First-principles data

Sr7Sn(BO3)6 (R-3), (01-12) surface / r2SCAN meta-GGA / surface energy γ 0.96 J/m²